DFT (PBEsol) predicts that ScAgNiGa (P-3m1, #164) has a density of states within about 0.2 eV of the Fermi level of 0.536 states/eV per atom and an energy relative to the P63mc structure of 4.99 meV/atom.

OFR2 gives Si2Te3 (P-31m, #162) (+0.75% shear deformation between [1-100] and [11-20]) a density of states within about 0.2 eV of the Fermi level of 0.374 states/eV per atom.

optB86b-vdW predicts that Sr4CoAg3 (R-3m, #166) (remark: not the ground state) has a density of states within about 0.2 eV of the Fermi level of 1.100 states/eV per atom, a spin polarisation near the Fermi level of -37.64 % and a largest spin moment on one atom of 1.364 μB.

HSE12s gives TiOsFeAl (F-43m, #216) ((001)-plane biaxial strain: +3.6%) a density of states within about 0.2 eV of the Fermi level of 0.209 states/eV per atom, a spin polarisation near the Fermi level of 94.17 % and a largest spin moment on one atom of 3.362 μB.

DFT (PBEsol) gives Y3PdNiCuSi3 (P-6, #174) a density of states within about 0.2 eV of the Fermi level of 0.318 states/eV per atom, a shear modulus (Hill average) of 61.20 GPa, a Young's modulus (Hill average) of 156.3 GPa, an elastic constant C11 of 178.3 GPa, an elastic constant C12 of 71.04 GPa and an elastic constant C13 of 90.38 GPa.

r2SCAN+SOC gives SnSi2 (I4/mmm, #139) a density of states within about 0.2 eV of the Fermi level of 0.438 states/eV per atom and a mean Fermi velocity of 13.13 10⁵ m/s.

TPSS predicts that GaBiS4 (Cmmm, #65) has a density of states within about 0.2 eV of the Fermi level of 0.649 states/eV per atom.

r2SCAN meta-GGA predicts that La5As4Sb (I4/mmm) (+1.5% biaxial strain in the (001) plane) has a density of states within about 0.2 eV of the Fermi level of 0.047 states/eV per atom, an energy relative to the unstrained cell of 6.579 meV/atom and a mean in-plane stress, positive in tension of 2.235 GPa.

HSE06 hybrid DFT predicts that PtAuSe2 (P2/m, #10) has a density of states within about 0.2 eV of the Fermi level of 0.122 states/eV per atom.

r2SCAN-L gives Zr3Ga3Al2 (Pmmm) (+1.5% biaxial strain in the (100) plane) a density of states within about 0.2 eV of the Fermi level of 0.489 states/eV per atom, an energy relative to the unstrained cell of 3.326 meV/atom and a mean in-plane stress, positive in tension of 2.282 GPa.

r2SCAN+rVV10 gives Ti2TaV3C4 (P-3m1, #164) (at a pressure of 16 GPa) a density of states within about 0.2 eV of the Fermi level of 0.421 states/eV per atom, a spin polarisation near the Fermi level of 10.45 % and a largest spin moment on one atom of 0.704 μB.

r2SCAN meta-GGA gives Co3Ir (Immm, #71) a density of states within about 0.2 eV of the Fermi level of 0.767 states/eV per atom, a mean Fermi velocity of 4.062 10⁵ m/s, a spin polarisation near the Fermi level of -61.02 % and a largest spin moment on one atom of 2.095 μB.

HSE06 hybrid DFT gives L21 MnFe2Si ((001)-plane biaxial strain: +3%) a density of states within about 0.2 eV of the Fermi level of 0.401 states/eV per atom, a spin polarisation near the Fermi level of -26.83 % and a largest spin moment on one atom of 3.220 μB.

WC gives Ta2GaC MAX phase a density of states within about 0.2 eV of the Fermi level of 0.388 states/eV per atom.

SOGGA11 predicts that CrAl3 (I4/mmm, #139) (-2% uniaxial strain parallel to [001]) (remark: not the ground state) has a density of states within about 0.2 eV of the Fermi level of 0.626 states/eV per atom, a spin polarisation near the Fermi level of 29.16 % and a largest spin moment on one atom of 1.757 μB.

TM gives Ti2TaNbC3 (Cm, #8) a density of states within about 0.2 eV of the Fermi level of 0.349 states/eV per atom.

HSE06 hybrid DFT predicts that Ti3Ru (Fm-3m, #225) (remark: doubtful: the k-mesh, or the interpolation on it, may be too coarse) has a density of states within about 0.2 eV of the Fermi level of 0.519 states/eV per atom and a spin polarisation near the Fermi level of -3.77 %.

vdW-DF predicts that Sr6Al2O (Fm-3m, #225) has a density of states within about 0.2 eV of the Fermi level of 1.249 states/eV per atom.

DFT (PBEsol) gives Ta3Ru (P4/mmm, #123) ((001)-plane biaxial strain: +1.5%) a density of states within about 0.2 eV of the Fermi level of 0.460 states/eV per atom, a mean Fermi velocity of 5.313 10⁵ m/s, an energy relative to the unstrained cell of 9.142 meV/atom and a mean in-plane stress, positive in tension of 5.807 GPa.

HSE06 hybrid DFT predicts that NbRuCoPt (Pmmm, #47) ((001)-plane biaxial strain: +1.5%) has a density of states within about 0.2 eV of the Fermi level of 0.272 states/eV per atom and a mean Fermi velocity of 6.759 10⁵ m/s.

MS-B86bl predicts that Mo3Sb (Pm-3n, #223) ((001) in-plane biaxial strain of +3%, no out-of-plane cell relaxation) has a density of states within about 0.2 eV of the Fermi level of 0.734 states/eV per atom.

DFT (PBEsol) predicts that Nb2TiN3 (Immm, #71) ((100)-plane biaxial strain: +1.5%) has a density of states within about 0.2 eV of the Fermi level of 0.437 states/eV per atom, an energy relative to the unstrained cell of 7.809 meV/atom and a mean in-plane stress, positive in tension of 8.203 GPa.

DFT (PBEsol) gives Mg2Y6N (Fm-3m, #225) ((001)-plane biaxial strain: -2.4%) a density of states within about 0.2 eV of the Fermi level of 1.216 states/eV per atom, an energy relative to the unstrained cell of 9.623 meV/atom and a mean in-plane stress, positive in tension of -2.485 GPa.

r2SCAN meta-GGA gives Ru3Ni (Pmm2, #25) ((001)-plane biaxial strain: -0.75%) a density of states within about 0.2 eV of the Fermi level of 0.985 states/eV per atom, a mean Fermi velocity of 3.592 10⁵ m/s, an energy relative to the unstrained cell of 2.879 meV/atom and a mean in-plane stress, positive in tension of -4.437 GPa.

HSE12s predicts that ScLiAlSn (Pmmm, #47) has a density of states within about 0.2 eV of the Fermi level of 0.230 states/eV per atom, a mean Fermi velocity of 8.044 10⁵ m/s, a shear modulus (Hill average) of 55.12 GPa, a Young's modulus (Hill average) of 129.5 GPa, a Poisson's ratio (Hill average) of 0.175 and a longitudinal speed of sound in a polycrystal of 5.699 km/s.

r2SCAN meta-GGA predicts that SbS (P63/mmc) has a density of states within about 0.2 eV of the Fermi level of 0.429 states/eV per atom and a mean Fermi velocity of 9.049 10⁵ m/s.

r2SCAN meta-GGA predicts that B2Sc3N4P (I-4m2, #119) (same cell size and shape as B2Al3N4P) has a density of states within about 0.2 eV of the Fermi level of 0.035 states/eV per atom.

HSE06 hybrid DFT gives Ni3Pt (P6_3/mmc, #194) a density of states within about 0.2 eV of the Fermi level of 0.394 states/eV per atom, a spin polarisation near the Fermi level of -50.10 % and a largest spin moment on one atom of 1.079 μB.

DFT-LDA predicts that Hf2Ta5 (I4/mmm, #139) has a density of states within about 0.2 eV of the Fermi level of 1.475 states/eV per atom.

DFT (PBEsol) gives La2InO2 (I4/mmm, #139) ((001)-plane biaxial strain: +1.6%) (remark: doubtful: the average over energy may be far from the value at the Fermi level itself, and can even change the other way) a density of states within about 0.2 eV of the Fermi level of 0.955 states/eV per atom.

optPBE-vdW gives La4Rh4InGa (C2/m, #12) a density of states within about 0.2 eV of the Fermi level of 0.841 states/eV per atom.

DFT (PBEsol) predicts that Ti2Cr2N3 (I4/mmm, #139) has a density of states within about 0.2 eV of the Fermi level of 0.580 states/eV per atom.